Computed values

substitutional nitrogen impurity (N_O) in amorphous In-Ga-Zn-O of composition In:Ga:Zn = 2:1:1, O site, pre-defect bonds 1.83/1.84 Å to Ga and 2.03 Å to Zn, E_F = E_C, vs. ½N₂ and ½O₂ by DD-PBE0 (remark: a learned potential made the glass; not checked against measurements, and a related check on crystals missed; one site in one model) → formation energy (charge +1) 5.85 eV, formation energy (charge -1) 3.55 eV
IrF adsorbed on Ir(111) with an Si precoverage of 16.5 nm⁻², 1.03 nm² surface supercell by rev-vdW-DF2 (remark: this method missed its lab check on clean surfaces; the surface itself rearranges; the layer rearranges into a lower form than its reference; the layer is metastable) → formation energy (against Ir(s), HF(g) and H2(g)) -0.93 eV, change in adsorption energy from the clean surface (positive if weaker) -1.63 eV
ring fragment cyclo[C(C(C)(CH₃))CHCC(C)CHCH] adsorbed on the Ru(10-11) facet by RPBE//rev-vdW-DF2 (remark: the same calculation in rev-vdW-DF2 missed its lab check) → formation energy (against CH4(g) and H2(g)) 12.15 eV
substitutional Cl at the O site in amorphous InGaZnO₄ quenched at 3 K/ps, Fermi level at E_c, reference states 1/2 Cl₂ and 1/2 O₂, first shell of the O site before defect formation: Ga 1.88 Å, Zn 2.02 Å, Zn 2.10 Å, In 2.29 Å by DD-PBE0 (remark: a learned potential made the glass; not checked against measurements; one site in one model; includes a lasting rearrangement of the glass) → formation energy (charge +1) 2.06 eV, formation energy (charge -1) 3.22 eV
BHOC(CH₃)(CHC(CH₃)(O)) surface species on Rh(111) by r2SCAN+rVV10//rev-vdW-DF2 (remark: the same calculation in rev-vdW-DF2 missed its lab check; the slab's lower magnetic state isn't used) → formation energy (against BH3(g), H2O(g), CH4(g) and H2(g)) 1.70 eV
PH₂ adsorption on Ni-terminated δ-Ni₂Si(100), axes ordered b < a < c by optB88-vdW//rev-vdW-DF2 (remark: the same calculation in rev-vdW-DF2 missed its lab check) → formation energy (against PH3(g) and H2(g)) -1.58 eV
Mo(CH3) adsorbed on Mo(321) by optB88-vdW//rev-vdW-DF2 (remark: the same calculation in rev-vdW-DF2 missed its lab check; some starts fell apart, so it may be short-lived) → formation energy (against Mo(s), CH4(g) and H2(g)) 0.34 eV
atomic Si adsorbed on Si-terminated tetragonal MoSi2(112) precovered with 4.8 Si per nm², 1.24 nm² cell by rev-vdW-DF2 (remark: this method missed its lab check on clean surfaces; an adsorbed state may be short-lived) → formation energy (against SiH4(g) and H2(g)) -0.22 eV, change in adsorption energy from the clean surface (positive if weaker) -0.03 eV
Ir(CH₂CHCH₂)₂(CH₂CHCH) adsorbed on Si-terminated IrSi(011) (axes b < a < c) by rev-vdW-DF2 (remark: this method missed its lab check) → formation energy (against Ir(s), CH4(g) and H2(g)) 7.84 eV
N on O's site in amorphous In-Ga-Zn oxide (In:Ga:Zn = 2:1:2), at an O site originally bonded to Zn at 1.96 Å, In at 2.10 Å, In at 2.18 Å, In at 2.33 Å, Fermi level at the conduction band minimum, against ½N2 and ½O2 by HISS (remark: a learned potential made the glass; not checked against measurements, and a related check on crystals missed; one site in one model; may include the glass's own relaxation; includes a lasting rearrangement of the glass) → formation energy (charge +1) 5.49 eV